Task: estimate the DFT-PBEsol result for the band of the antisymmetric C-H stretch of CH3 bonded to Si (6 modes per cell) at the reacting site after the step O-H* + SiMe3(NMe2) → O-SiMe3* + HNMe2 on hydroxylated m-HfO2(-111) (2.3 terminal OH and 2.3 μ-OH per nm²) (cell area 1.3 nm²) (remark: the product may have lower forms).
Answer: average length of the stretching bonds 1.105 Å

Q: What does ωB97X-D3(BJ) give for gaseous MnOBr2⁺ (quintet, rearranged, cation of: dibromooxomanganese)?
A: The q_Hirshfeld(Mn) is 0.68 e, the q_Hirshfeld(O) is -0.14 e, the least positive Hirshfeld partial charge among the bromine atoms is 0.06 e, the highest Hirshfeld charge on any Br atom is 0.41 e, the Hirshfeld spin density on Mn is 4.04 and the Hirshfeld spin density on O is -0.07.

Task: estimate the r2SCAN+rVV10 result for Pb-doped monoclinic Hf0.5Zr0.5O2 (P21/c) with Pb on 9.38% of cation sites and charge-compensating vacancies on 4.69% of O sites (0 GPa, Zr15Hf14Pb3O61 quasirandom supercell, single configuration).
Answer: mean BEC of Pb 3.31 e, mean BEC of Hf 5.19 e, mean BEC of Zr 5.29 e and mean BEC of O -2.66 e

Q: What does r2SCAN+rVV10 give for the etch step *In + *OH + HCl(g) + H2O(g) → *In-Cl + H2O(g) + H2O(g) (HCl turning OH into H2O, with H2O as the proton's relay, with its Cl going to In) on amorphous InGaZnO4 with an OH coverage of 6.9 nm⁻² (1.16 nm² surface cell) (remark: one patch of a glass that a learned potential made; the surface is metastable, as it has a lower form)?
A: The ΔZPE for co-adsorbing both reactant molecules prior to reaction is 0.16 eV and the reaction ZPE change, ΔZPE_rxn (separated products minus separated reactants) is 0.05 eV.

Q: What does ωB97X-D3(BJ) give for the gas-phase formation of Ni(CH2CHCH2)(C2H5) and Zn(CH2CHCH2)(C2H5) from Ni(CH2CHCH2)2 and Zn(C2H5)2 via ligand exchange?
A: The r(Ni–C) of the reacting bond in the first reactant is 1.97 Å, the Mayer bond order of the first reactant's reacting nickel–carbon bond is 1.75, the Hirshfeld atomic charge on nickel in reactant 1 is 0.10 e, the Zn–C bond length (reacting bond, second reactant) is 1.96 Å, the MBO(Zn–C) for the reacting bond in the second reactant is 0.97 and the Zn Hirshfeld charge (reactant 2) is 0.48 e.

Task: estimate the optB88-vdW//rev-vdW-DF2 result for the elementary step *SiF + *H → *HF + *Si on the Ni-terminated (100) surface of δ-phase Ni2Si (b < a < c setting) (remark: not checked against measurements; the surface itself rearranges).
Answer: reaction energy with each species adsorbed separately 1.30 eV

Task: estimate the harmonic free energies on optB88-vdW//rev-vdW-DF2 result for an adlayer of atomic N on Si-terminated Mo5Si3(110) (1.01 nm² cell) (remark: not checked against measurements; rough, and ignores reactions).
Answer: equilibrium areal density of the adsorbate at 400 °C and a N2 pressure of 10 Pa 1.0 per nm²

Q: What does DFT-r2SCAN give for an O atom (bonded to 2 In and 2 Zn; 3.43 Å from the defect) at an O vacancy (charge +2; the missing O was bonded to 2 In and 1 Zn; nearest metals Zn at 2.2 Å, In at 2.3 Å, In at 2.7 Å, Zn at 3.2 Å and In at 3.3 Å) in a-InGaZnO (In:Ga:Zn = 5:1:3) (remark: such values missed their lab check; a learned potential made the glass; the sign means little, as η is near 1)?
A: The C_Q (e²qQ/h) of ¹⁷O is -1.99 MHz and the electric field gradient asymmetry parameter is 0.92.

Q: What does r2SCAN+rVV10 give for an m-Hf0.5Zr0.5O2 (011) slab in vacuum (P21/c, 12 cation layers) (alternating Hf and Zr planes, bare surfaces) (remark: not checked against measurements)?
A: The specific surface energy (mean of both faces) is 1.89 J m⁻², the energy above the bulk monoclinic (P21/c) polymorph is 369.4 meV per cation and the magnitude of the vacuum potential step across the slab is 0.02 eV.

Q: What does rev-vdW-DF2//r2SCAN+rVV10 give for the etch reaction LaF3(s) + HNMe2(g) → LaF2(NMe2)(g) + HF(g) of bulk LaF3 (P-3c1) (remark: only r2SCAN+rVV10 has a lab check's verdict)?
A: The overall reaction energy, normalised to the number of atoms removed is 5.38 eV.

Q: What does RPBE + a Boltzmann size-effect model give for 211 MAX phase AlCTa2 (Fuchs–Sondheimer p = 0, no grain-boundary scattering, averaged over orientations) (remark: not checked against measurements; its bulk resistivity comes from a calculation that missed its lab check)?
A: The ρ_film (5 nm, 295 K) is 47.7 μΩ-cm, the ρ_film (10 nm, 295 K) is 36.3 μΩ-cm, the ρ_film (20 nm, 295 K) is 30.2 μΩ-cm and the ρ_film (50 nm, 295 K) is 26.7 μΩ-cm.

Q: What does r2SCAN + Boltzmann transport give for bcc Mo(211) roughened by 0.75 monolayer of its own atoms on random lattice sites (mean over 2 configurations, 146 Å² surface unit cell) (remark: this method missed its lab check)?
A: The 1 − p, with p the Fuchs specularity parameter (0 for specular reflection) is 0.745, the dρ/d(1/t) per surface in the thick-film limit, averaged over transport directions is 8.54 μΩ cm nm, the resistivity increase due to surface scattering times film thickness, per surface, for thick films carrying current along [1-1-1] is 7.55 μΩ cm nm and the resistivity increase due to surface scattering times film thickness, per surface, for thick films carrying current along [01-1] is 9.53 μΩ cm nm.

Q: What does a collision-limit estimate on ωB97M-V//PBE0-D3(BJ) give for the gas-phase reaction GeCl3(hfac) → GeCl3 + hfac (hfac: hexafluoroacetylacetonato) (remark: not checked against measurements)?
A: The log10 of the upper limit to the high-pressure-limit rate constant (s⁻¹) at 200 °C is -11.0, the log10 of the upper limit to the high-pressure-limit rate constant (s⁻¹) at 300 °C is -5.4 and the log10 of the upper limit to the high-pressure-limit rate constant (s⁻¹) at 400 °C is -1.5.

Task: estimate the DFT-r2SCAN result for As on the F site in alpha-aluminum fluoride.
Answer: QTAIM charge of the As atom with the defect in the -2 charge state -1.99 e

Task: estimate the LAK with a full core hole on r2SCAN geometries result for an O atom (of a hydroxyl; neighbours Ga at 1.89 Å (which has 4 O), Zn at 2.06 Å (4 O); H at 0.965 Å; 0.97 Å from the defect) at interstitial H (charge +1; as a hydroxyl; nearest metals Ga at 2.4 Å, Zn at 2.6 Å, Zn at 2.7 Å, Zn at 2.8 Å and Ga at 3.2 Å) in amorphous In-Ga-Zn oxide (In:Ga:Zn = 1:3:6) (1 eV broadening, energy scale calibrated to ZnO's measured peak) (remark: not checked against measurements; a learned potential made the glass).
Answer: O K-edge absorption intensity at the top of peak 1 of 4 (as a cross section) 0.96 Mb, σ_peak (O K-edge, 2nd of 4 peaks) 1.03 Mb, absolute height of the 3rd of 4 oxygen K-edge absorption peaks 0.64 Mb and O K-edge absorption cross section at the 4th of 4 peaks 0.44 Mb

Q: What does HSE06 (partly with r2SCAN force constants) + T-matrix and Boltzmann transport give for H on P's site in zinc-blende InP (F-43m) (charge +2, H relaxed off the site, no free-carrier scattering, 1e20 defects/cm³) (remark: the same calculation in r2SCAN missed its lab check on dopants that give free carriers)?
A: The average defect scattering rate of 0.5 THz phonons from mass contrast alone is 0.0030 ns⁻¹, the average defect scattering rate of 1 THz phonons from mass contrast alone is 0.055 ns⁻¹, the average defect scattering rate of 1.5 THz phonons from mass contrast alone is 0.38 ns⁻¹, the average defect scattering rate of 2 THz phonons from mass contrast alone is 2.1 ns⁻¹ and the average defect scattering rate of 3 THz phonons from mass contrast alone is 2.4 ns⁻¹.

Q: What does r2SCAN+rVV10//rev-vdW-DF2 give for the reaction AlH(Me-amd)* → Al(Me-amd)* + H* on Ru(0001) (Me-amd: N,N'-dimethylacetamidinate) (remark: the same calculation in rev-vdW-DF2 missed its lab check)?
A: The reaction barrier measured from the adsorbed reactant is 0.12 eV.

Q: What does RPBE on rescaled r2SCAN geometries give for one additional H atom incorporated in an amorphous Ta2N matrix (in one simulation cell, at the highest saddle point of the most favorable long-range diffusion path, 1.80, 1.89 and 1.94 Å from neighboring Ta atoms, excluding zero-point energy) (remark: not checked against measurements; for H in metallic glasses such barriers are mostly above the measured ones; a learned potential made the glass)?
A: The activation energy of permeability (per atom, from H2 gas) is 0.31 eV and the activation energy for diffusion Q_d is 0.75 eV.

Task: estimate the DFT-HSE06 result for a Zn atom (bonded to 4 O at 1.89 to 2.14 Å; 2.4 Å from the defect's centre; 6.8 Å into the amorphous InGaZnO4 from the interface) at an O vacancy (charge +2; 6.5 Å into the amorphous InGaZnO4 from the interface) in a stack of a-HfO2 on a-InGaZnO4 (remark: one small model of the interface).
Answer: ground-state intrinsic atomic orbital charge q_IAO of Zn 1.52 e

Task: estimate the B2GP-PLYP-D3(BJ)//ωB97X-D3(BJ) result for the gas-phase ion-pair formation e⁻ + GeCl2(NCMe) → GeCl2⁻ + MeCN⁺ + e⁻ (NCMe: acetonitrile) (remark: not checked against measurements).
Answer: reaction threshold energy from thermochemistry at 0 K 11.15 eV

Task: estimate the detailed balance with unit sticking on rev-vdW-DF2 result for Mo(N(CH3)2)4 adsorbed on Si-terminated hexagonal MoSi2(10-11) (remark: this method missed its lab check on binding energies).
Answer: log10(k_des/s⁻¹) at 200 °C -1.8, log10(k_des/s⁻¹) at 300 °C 2.5 and log10(k_des/s⁻¹) at 400 °C 5.6

Task: estimate the PBE0-D3(BJ)/SMD//B3LYP-D4 with 12 explicit outer waters result for the aqueous equilibrium [MoO2F(OH)(H2O)2] + HF ⇌ [MoO2F2(H2O)2] + H2O (remark: not checked against measurements, and ωB97M-V/SMD's mean absolute error on binding constants is 1.8 log units).
Answer: decadic logarithm of K_eq at 25 °C 0.5

Task: estimate the r2SCAN+rVV10 result for a 4-atom Rh cluster on monolayer 1T-SnS2 (remark: this method missed its lab check; reactions weren't searched for, so a lower one may exist).
Answer: energy of a surface-bond-breaking form relative to the ground-state intact form -4.67 eV

Task: estimate the r2SCAN-D4//ωB97X-D3(BJ) result for Ir(CH2CHCH2)(CO)3 + H2O → IrH(CH2CHCH2)(OH)(CO)3 (gas phase, oxidative addition) (remark: the same calculation in ωB97M-V missed its lab check on transition metals' reaction enthalpies).
Answer: Δ_rH(298 K) 83.1 kJ/mol

Q: What does DFT-r2SCAN give for Heusler AlCu2Sc (remark: not checked against measurements)?
A: The closed electron pocket share of the Fermi surface area is 41 % and the closed hole pocket share of the Fermi surface area is 59 %.

Q: What does PBEsol on r2SCAN+rVV10 geometries give for perovskite SrHfO3 with 1 Nb for Hf and 1 N for O in 8 formula units (lowest arrangement found, stress-free, space group P1, pseudocubic axes a ≤ b ≤ c) (remark: this method missed its lab check)?
A: The aa component of the electronic dielectric tensor is 4.60, the ion-clamped dielectric constant along b is 4.63 and the ε_∞ (E ∥ c) is 4.77.

Task: estimate the DFT-r2SCAN result for Cr substituting for Ru at the (112) antiphase boundary in ruthenium aluminide (Pm-3m, No. 221) (R = 1/2[11-1], after in-plane sliding away from the ideal structure).
Answer: local magnetic moment on Cr in the site adjacent to the fault plane 2.40 Bohr magnetons and μ(Cr) far from the fault 3.12 Bohr magnetons

Q: What does r2SCAN on r2SCAN+rVV10 geometries give for a surface O atom (bonded to H and Si; 0.3 Å below the surface's top heavy atom; one of 2 alike) of dried a-SiO2 with strained, exposed Si atoms and 1.4 free OH groups per nm² (remark: one small patch, and a learned potential made the glass; the surface is metastable, as it has a lower form)?
A: The Bader charge on O in the ground state is -1.46 e and the Bader atomic charge q(O) in the core-hole final state, hole charge counted is -0.84 e.

Task: estimate the r2SCAN+rVV10 result for a short-circuited SrRuO3/BaTiO3/SrRuO3 (001) capacitor with a tetragonal P4mm film and SrO-terminated electrodes (17 cation planes thick, ending in TiO2, cubic perovskite SrRuO3 strained to fit the film, abrupt single-domain model, with Al in place of all the outermost cations at its top interface, polarized toward the top interface, planes counted from the interface that the polarization points away from) (remark: not checked against measurements).
Answer: electronic density of states D(E_F) in cation layer 13 0.00013 per eV per cation, electronic density of states D(E_F) in cation layer 14 5.7e-05 per eV per cation, electronic density of states D(E_F) in cation layer 15 0.0030 per eV per cation, electronic density of states D(E_F) in cation layer 16 0.0032 per eV per cation and electronic density of states D(E_F) in cation layer 17 0.0021 per eV per cation

Task: estimate the LAK on r2SCAN geometries result for an In atom (bonded to 6 O at 2.12 to 2.33 Å) in amorphous In-Zn oxide (In:Zn = 1:2) (defect-free, quenched sample 2) (remark: such values missed their lab check, which had only other elements; a learned potential made the glass).
Answer: ¹¹⁵In quadrupolar coupling constant C_Q -158 MHz

Task: estimate the ωB97X-D3(BJ) result for gaseous AlH2(nBu) (name: butyldihydridoaluminium).
Answer: Al–H distance (center to ligand) 1.592 Å, Al–C distance (center to ligand) 1.959 Å, smallest C–Al–H bond angle 119 degrees, largest angle subtended at Al by C and H 122 degrees and bond angle ∠(H–Al–H) 118 degrees

Task: estimate the RPBE//rev-vdW-DF2 result for RhO(CH2CHCH2)(ads) → Rh(CH2CHCH2)(ads) + O(ads) on the Rh(111) surface.
Answer: reaction barrier measured from the adsorbed reactant 0.09 eV